First-principles data

Compound & Space group & Case & Functional & Remark & Result \\
\hline
isolated neutral Cl–Sc diatomic system & - & lowest electronic state found, spin-unrestricted & scalar-relativistic CCSD(T) & unlike r2SCAN's & number of spin-up minus spin-down electrons with the atoms 1 Å apart 2; number of spin-up minus spin-down electrons with the atoms 1.2 Å apart 0.00; number of spin-up minus spin-down electrons with the atoms 2 Å apart 0.00 \\
dissociative electron ionisation of an isolated WF$_4$Cl molecule giving neutral WF$_3$Cl, F⁺ and 2 outgoing electrons & - & - & ωB97M-V//ωB97X-D3(BJ) & not checked against measurements; a ground state's spin is unsure & 0 K thermochemical threshold energy 22.21 eV \\
IL-type (ilmenite) KTaO$_3$ & - & stress-free & DFT (LDA) & not checked against measurements; the ilmenite-type cell's phonons weren't tested & E − E$_{perovskite}$ 383.5 meV per formula unit \\
a-In–Ga–Zn–O with cation ratio In:Ga:Zn = 10:1:1 & - & In atom (bonded to 5 O; to 4 O without the defect; 3.21 Å from the defect) at an O vacancy holding one H (charge +1; as H on metal; the missing O was bonded to 3 In; nearest metals In at 1.8 Å, In at 2.2 Å, In at 2.3 Å, In at 3.2 Å and In at 3.6 Å) & DFT (r2SCAN) & not checked against measurements; a learned potential made the glass; without the cell's charged background, about 0.2 eV higher per unit of positive charge; with the core hole its sign may differ & In 1s binding energy shift in the initial-state approximation, relative to the In mean in the pristine film -0.17 eV; initial-state chemical shift of the In 1s XPS binding energy from the same atom's defect-free value -0.08 eV \\
reaction Br$_2$ + Ga(OH)$_2$(AsH$_2$)(H$_2$O) → AsH$_2$Br + GaBr(OH)$_2$(H$_2$O) in aqueous solution & - & undissociated molecules at 1 mol/L in pure water, no explicit solvent & ωB97M-V/SMD//B3LYP-D4 & checked against only a few measurements & G(products) − G(reactants) at 25 °C -220.2 kJ mol⁻¹; electronic reaction energy -222.1 kJ mol⁻¹ \\
the gas-phase reaction BH3 + H2S → BH2(SH) + H2 & - & - & PBE0-D3(BJ) & not checked against measurements & heat of reaction at 298 K (ΔH, negative if exothermic) -93.8 kJ mol⁻¹; reaction entropy at 298 K and 1 bar -18 J/(mol K) \\
unsaturated bond on a C atom bonded to three Si atoms, close to the interface of SiO$_2$ on 4H-SiC(11$\bar{2}$0) & - & 0.9 Å into the 4H-SiC from interface 2 & hybrid DFT (HSE06) & one site in one model; one charge is only metastable; this method failed its lab check & +1/0 trap level above the valence band edge of 4H-SiC -0.11 eV; thermodynamic charge-transition level ε(+1/0) below the conduction-band minimum of 4H-SiC 3.24 eV; defect level (+1/0) above E$_V$ of a-SiO$_2$ 2.00 eV; depth of the (+1/0) defect level below the conduction band edge of amorphous SiO$_2$ 5.47 eV \\
P42/nmc tetragonal HfO$_2$, Sr on 3.12% of cation sites, compensating O vacancies on 1.56% of O sites & - & stress-free, one quasi-random Hf31SrO63 cell & r2SCAN+rVV10 & the tetragonal cell is distorted, and is tetragonal only on average; the atoms moved further after the cell was relaxed, which leaves some stress & average effective coordination number of Sr 7.6; mean bond length around Sr 2.524 Å; average effective coordination number of Hf 6.6; mean bond length around Hf 2.129 Å; average effective coordination number of O 3.3; mean bond length around O 2.133 Å \\
AlNi & Pm$\bar{3}$m & free-standing 3.04 nm thick (110) film, 15 atomic layers, with 8.6 F atoms/nm² adsorbed in an ordered layer on the top face, 300 K, current along [001], by projection on atomic spheres & DFT (r2SCAN) & - & relative contribution of adsorbed fluorine to the ballistic conductance 0.6 %; G$_{layer}$/G$_{total}$ (ballistic, layer 1 from the top, Al/Ni) 6.9 %; G$_{layer}$/G$_{total}$ (ballistic, layer 2 from the top, Al/Ni) 6.5 %; G$_{layer}$/G$_{total}$ (ballistic, layer 3 from the top, Al/Ni) 5.7 %; G$_{layer}$/G$_{total}$ (ballistic, layer 4 from the top, Al/Ni) 6.1 %; G$_{layer}$/G$_{total}$ (ballistic, layer 5 from the top, Al/Ni) 6.3 % \\
oxygen vacancy near the a-SiO$_2$/a-InGaZnO$_4$ interface & - & 5.6 Å into the amorphous SiO2 from interface 2, at a site bonded to 2 Si & hybrid DFT (HSE06) & one site in one model; not converged with the cell's size; this method missed its lab check; includes rebonding & mass-weighted atomic displacement on charge capture or emission, ΔQ (+2/0) 18.3 amu^½ Å \\
monoclinic HfO2 & P21/c & Si on Hf's site, neutral, Si relaxed off the site & DFT (r2SCAN) & - & d(Si–O) for the nearest O atom among the neighbours of Si and of its original site 1.64 Å; Si–O stretching force constant for the nearest O among the neighbors of Si and of its initial site 20.0 eV/Å²; Si–O distance for the 2nd nearest O atom among the neighbors of Si and of its initial site 1.67 Å; k$_{stretch}$(Si–O) for the 2nd nearest O neighbouring Si or its starting site 16.9 eV/Å²; Si–O distance for the 3rd nearest O atom among the neighbors of Si and of its initial site 1.71 Å; radial force constant for the 3rd shortest Si–O contact (counting O atoms neighbouring Si or its unrelaxed site) 11.8 eV/Å² \\
gas-phase protolysis InCp + HCOOH → In(HCOO) + CpH & - & - & ωB97X-D3(BJ) & - & entropy of the singlet transition state relative to the separated reactants at 298 K and 1 bar -147.4 J/(mol K); vibrational zero-point component of Δ‡H on the singlet PES referenced to the separated reactants -11.5 kJ mol⁻¹ \\
a shorted capacitor of tetragonal (P4mm) PbTiO3 (001) between RuO2-ended SrRuO3(001) electrodes & - & 17 cation planes thick, ending in PbO, at -2% biaxial strain, cubic perovskite SrRuO3 strained to fit the film, abrupt single-domain model & LDA on r2SCAN+rVV10 geometries & the same calculation in HSE06 missed its lab check; sensitive to spin; carriers spilled into the film in r2SCAN+rVV10, so barriers and fields reflect a pinned band edge, not the interface & conduction-band offset from the electrode Fermi level (P away from the interface) 1.17 eV; φ$_{Bn}$ at the interface where P points from the film into the electrode -0.32 eV; hole injection barrier at the electrode from which the polarization points away 0.47 eV; E$_F$ − E$_V$ at the interface that the polarisation points towards 1.96 eV \\
gas-phase dissociative electron attachment e⁻ + AlMe(vinyl) → AlMe + C2H3⁻ & - & - & PBE0-D3(BJ)//ωB97X-D3(BJ) & not checked against measurements & 0 K thermochemical threshold energy 1.79 eV \\
one Zn atom on suspended single-layer 1T-HfS$_2$ with a closest-spaced pair of V_S, one per face & - & - & r2SCAN+rVV10 & this method missed its lab check & maximum binding energy over all sites, relative to the free atom (positive = bound) 1.14 eV; transition-state energy relative to the isolated atom, for passage through the sheet -0.26 eV; energy at the most stable site relative to bulk Zn 0.54 eV; energy of the penetration transition state referenced to bulk Zn 1.43 eV; most favourable site energy, adatom on the perfect sheet taken as zero -0.96 eV; energy relative to an adatom on the pristine sheet at the transition state for passing through -0.07 eV \\
HNMe2 adsorbed on fluorinated rutile TiO2(110), with 5.2 terminal F and 5.2 bridging F per nm² & - & coverage 0.87 per nm², intact & ωB97M-V//r2SCAN+rVV10 & not checked against measurements; depends on the slab's thickness; the surface is metastable, as it has a lower form & energy of adsorption, negative when adsorption is favorable -0.81 eV \\
gas-phase dissociative electron attachment e⁻ + In(C5Me5)Me2 → InMe2⁻ + C5Me5 & - & - & r2SCAN-D4//ωB97X-D3(BJ) & not checked against measurements & 0 K thermochemical threshold energy 0.91 eV \\
SnO$_2$ (space group P42/mnm) with 3.12% of the Sn atoms replaced by Ta (8.6×10²⁰ cm⁻³) & - & periodic array of neutral dopants, at the undoped r2SCAN lattice, no spin-orbit coupling & DFT (r2SCAN) & not checked against measurements & ε$_F$ − ε$_c$ for rigid undoped-host bands at matched electron concentration 1.115 eV; rigid-band density of states at the Fermi level of the undoped host at the same electron concentration 1.5e+21 per eV per cm³ \\
gas-phase reaction Si(NMe2)3(O2CH) → SiH(NMe2)3 + CO2 & - & - & transition-state theory on PBE0-D3(BJ) & not checked against measurements & base-10 logarithm of the high-pressure limiting rate constant (in s⁻¹) at 200 °C -10.9; base-10 logarithm of the high-pressure limiting rate constant (in s⁻¹) at 300 °C -6.7; base-10 logarithm of the high-pressure limiting rate constant (in s⁻¹) at 400 °C -3.8 \\
a-InGaZnO$_4$ cooled at a rate of 270 × 10¹² K/s & - & O atom (bonded to 2 In and 1 Ga; 3.18 Å from the defect) at an O vacancy holding two H (charge 0; as two H on metals; the missing O was bonded to 3 Zn; nearest metals Zn at 1.6 Å, Zn at 2.1 Å, Zn at 2.3 Å, Zn at 3.1 Å and In at 3.7 Å) & HSE06 on r2SCAN geometries & such values missed their lab check; a learned potential made the glass & ¹⁷O quadrupolar coupling constant C_Q 4.51 MHz \\
isolated neutral Rb–Pd diatomic system & - & lowest electronic state found, the interaction energy over the bare nuclei's repulsion & scalar-relativistic r2SCAN & not checked against measurements & screening function at an interatomic distance of 0.3 Å 0.125; screening function at an interatomic distance of 0.35 Å 0.0990; screening function at an interatomic distance of 0.4 Å 0.0804; screening function at an interatomic distance of 0.45 Å 0.0637; screening function at an interatomic distance of 0.5 Å 0.0508; screening function at an interatomic distance of 0.6 Å 0.0342 \\
amorphous In-Zn-O with In:Zn = 1:3 & - & O atom (bonded to 2 In and 1 Zn; 3.08 Å from the defect) at an O vacancy holding one H (charge -1; as H on metal; the missing O was bonded to 1 In and 3 Zn; nearest metals Zn at 1.5 Å, Zn at 1.7 Å, Zn at 1.8 Å, Zn at 2.6 Å and Zn at 2.9 Å) & LAK on r2SCAN geometries & such values missed their lab check; a learned potential made the glass; metals trap two of the electrons, and in HSE06 such forms are almost never as stable as charge +1 & ¹⁷O quadrupolar coupling constant C_Q 4.56 MHz \\
structurally rearranged OH-functionalized amorphous SiO$_2$ that has adsorbed 0.7 HF molecules per square nanometer & - & 1.45 nm² cell & r2SCAN+rVV10 & a rebuilt layer, which a real surface needn't reach; one patch of a glass that a learned potential made & pre-modification mean Bader charge of surface O that becomes bonded to 1 added H -1.69 e; ⟨q$_{Bader}$⟩ after modification, surface O coordinated by 1 added H -1.46 e; mean d(O–Si) of intact back bonds, pre-modification, surface O receiving 1 added H 1.637 Å; avg. O-Si back bond length, modified surface, intact bonds, surface O with 1 added H 1.628 Å \\
one Ru-for-Al substitution 2.3 Å deep in θ-CuAl$_2$(001) with Al termination & - & - & BEEF-vdW on rescaled rev-vdW-DF2 geometries & the same calculation in rev-vdW-DF2 missed its lab check on pure metals & formation energy of substitutional Ru on the Al site (referenced to the elemental solids) -0.16 eV; impurity segregation energy, E(this site) − E(same site type 4.7 Å deep) 0.07 eV \\
adsorbate-free Co (0001) facet & - & surface Co atom (bonded to 9 Co, and to C of the adsorbate; level with the adsorbate-free surface's top heavy atom; one of 3 alike) beside the adsorbed product of the step SiMe3* → SiMe2* + Me* (earlier: SiMe3(NMe2) dissociates at its bond to NMe2), coverage 1.19 per nm² & r2SCAN+rVV10 & the product may have lower forms & Co-Co bond length (min) 2.42 Å; max. Co-Co bond distance 2.49 Å; surface–adsorbate Co–C bond length 2.17 Å \\
clean (010) face of orthorhombic NiSi (Pnma, shortest axis b) & - & intact adsorbed SiHCl3, coverage 0.89 per nm² & r2SCAN on r2SCAN+rVV10 geometries & the thin slab distorts; the surface is metastable, as it has a lower form; at best metastable, as a reacted form is lower & work function after adsorption 5.08 eV \\
*CH$_2$C(CH)OH → *CH$_2$C(CH)O + *H over Ru(0001) & - & - & optB88-vdW//rev-vdW-DF2 & not checked against measurements & reaction energy at infinite separation of the adsorbed species -0.28 eV \\
amorphous In-Ga-Zn oxide (In:Ga:Zn = 1:3:6) & - & O atom (bonded to 2 Ga and 1 Zn; 2.77 Å from the defect) at interstitial H (charge +1; as a hydroxyl; nearest metals Ga at 2.3 Å, Zn at 2.5 Å, In at 2.6 Å, In at 2.9 Å and Ga at 2.9 Å) & DFT (r2SCAN) & not checked against measurements; a learned potential made the glass; without the cell's charged background, about 0.2 eV higher per unit of positive charge; with the core hole its sign may differ & O 1s binding energy shift in the initial-state approximation, relative to the O mean in the pristine film -0.35 eV; initial-state chemical shift of the O 1s XPS binding energy from the same atom's defect-free value 0.11 eV \\
TiNi2Cu & Pmmn & with the a axis shorter than b & RPBE + Boltzmann transport & the same calculation in r2SCAN missed its lab check & a-axis electron mean free path at 295 K, ρλ/ρ$_{ph}$ 8.01 nm; electron mean free path λ along b at 295 K, from the ρλ product and the phonon-limited resistivity 7.69 nm; electron mean free path in the c direction at 295 K, as the ρλ product over the electron-phonon resistivity 7.27 nm; λ$_e$ along a (current-weighted, T = 295 K) 8.79 nm; b-axis electron mean free path at 295 K (current-weighted average) 8.83 nm; current-weighted electron mean free path along the c axis at 295 K 8.32 nm \\
an extra Ru atom in amorphous ZrO2 & - & Fermi level at mid-gap & DFT (r2SCAN) & not checked against measurements; a learned potential made the glass & minimum-energy charge state q 2 e \\
CO$_2$ adsorption on Si(100)-2×1 with a single Cl on each atom of every dimer & - & coverage 0.85 per nm², intact & rev-vdW-DF2//r2SCAN+rVV10 & not checked against measurements & energy of adsorption, negative when adsorption is favorable -0.12 eV \\
arsenic-doped SnO$_2$ (space group P42/mnm) with 4.17% of the tin substituted (1.1×10²¹ dopant atoms/cm³) & - & periodic array of neutral dopants, at the undoped r2SCAN lattice, no spin-orbit coupling & LAK on r2SCAN geometries & not checked against measurements & VBM energy of the doped crystal relative to the pristine VBM, after alignment at the host cores 0.007 eV; Bloch spectral weight of the VB edge 99 %; projection of the VBM state onto As 0.0 %; ΔE$_C$ on doping (host-core aligned) -0.348 eV; remaining spectral weight at the bottom of the conduction band 90 %; projection of the CBM state onto As 7.0 % \\